{"formula": "gaseous SbF2Cl⁺", "case": "doublet, cation of: chlorodifluoroantimony", "xc": "ωB97X-D3(BJ)", "r(Sb-F) (center to ligand) [Å]": 1.843, "Sb–Cl separation [Å]": 2.243, "Cl-Sb-F bond angle [°]": 108, "F–Sb–F valence angle [°]": 102}